First-principles data

GGA-PBEsol run on AlSb, Zn interstitial defect (Zn_i), neutral charge state (remark: its small supercell probably lowers the symmetry) finished: on-site force constant of Zn (softest direction) = 3.2 eV/Å², on-site force constant of Zn (intermediate direction) = 3.2 eV/Å², on-site force constant of Zn (stiffest direction) = 3.3 eV/Å²